Calculated properties

Calculations on boron nitride (BN) in #216 (+2% biaxial strain in the (111) plane, other dimensions held) with GGA-PBEsol yield an energy relative to the unstrained structure of 14.79 meV per atom and a mean in-plane stress σ_∥ (positive = tensile) of 19.67 GPa. With HSE, we obtain for Cs4RbKP2 in #187 a calculated band gap of 0.59 eV. With HSE06+D3(BJ), we obtain for Ta2MoS4Te2 in P3m1 a N(E) within ~0.2 eV of E_F of 0.503 states/eV per atom. With GGA-PBEsol, we obtain for Sr3AsClBr2 in #123 (+1% biaxial strain in the (001) plane) a V/N of 33.5 Å^3/atom.